Simulation summary

Compound	Symmetry	Case	Functional	Remark	Result
MgCdSi2P4	I-4	O on P's site	r2SCAN with HSE06 band edges	-	transition level above valence band (+1/0) 1.25 eV; transition level below conduction band (+1/0) 0.86 eV; transition level above valence band (0/-1) 1.52 eV; transition level below conduction band (0/-1) 0.59 eV
HNSr	Pnma, orthorhombic	O_N	HSE06	-	transition level above valence band (+1/-1) 2.18 eV; transition level below conduction band (+1/-1) 1.00 eV
4H-CSi	-	(S_C + Be_Si) complex	r2SCAN	-	transition level above valence band (+1/0) -0.17 eV
Ge5Si11	Cm, monoclinic	Al_Ge, site 2a at 0.87 0 0.06	r2SCAN with HSE06 band edges	-	transition level above valence band (0/-1) 0.02 eV; transition level below conduction band (0/-1) 1.03 eV
BiPS4	Ibca, orthorhombic	F_S, site 16f at 0.1 0.11 0.5	DD-RSH-CAM	further charges may be stable	transition level above valence band (+1/-1) 2.44 eV; transition level below conduction band (+1/-1) 0.08 eV
SSe2Zn3	Cc, monoclinic	Cr_Zn, site 4a at 0.02 0.42 0.01	r2SCAN with HSE06 band edges	-	transition level above valence band (+2/+1) 0.05 eV; transition level below conduction band (+2/+1) 2.62 eV; transition level above valence band (+1/0) 0.91 eV; transition level below conduction band (+1/0) 1.76 eV; transition level above valence band (0/-1) 2.18 eV; transition level below conduction band (0/-1) 0.49 eV
Se2TeZn3	Cc, monoclinic	Te_Zn, site 4a at 0.03 0.41 0.02	r2SCAN+rVV10 with HSE06 band edges	-	transition level above valence band (+2/+1) 0.32 eV; transition level below conduction band (+2/+1) 1.95 eV; transition level above valence band (+1/0) 0.94 eV; transition level below conduction band (+1/0) 1.33 eV; transition level above valence band (0/-1) 1.52 eV; transition level below conduction band (0/-1) 0.75 eV
Mg4CdS5	I-4m2	Cd on S's site, site 4f at 0 0.5 0.05	r2SCAN with HSE06 band edges	-	transition level above valence band (+3/+2) 0.17 eV; transition level below conduction band (+3/+2) 3.57 eV; transition level above valence band (+2/+1) 2.20 eV; transition level below conduction band (+2/+1) 1.54 eV; transition level above valence band (+1/0) 2.46 eV; transition level below conduction band (+1/0) 1.28 eV
O14P5Sb	Pnma, orthorhombic	O_i	DD-RSH-CAM	-	transition level above valence band (+2/-2) 2.62 eV; transition level below conduction band (+2/-2) 5.68 eV
CuSe2Y	P2/m, monoclinic	Cu_i	HSE06	-	transition level above valence band (+1/0) 1.58 eV; transition level below conduction band (+1/0) 0.02 eV
Bi3InSe8Sn2	C2/m, monoclinic	Zr_In	HSE06	-	transition level above valence band (+1/0) 0.65 eV; transition level below conduction band (+1/0) 0.00 eV
CaGa2Se4	Fddd	interstitial Se	r2SCAN with HSE06 band edges	-	transition level above valence band (+2/0) 0.82 eV; transition level below conduction band (+2/0) 2.21 eV; transition level above valence band (0/-2) 1.84 eV; transition level below conduction band (0/-2) 1.19 eV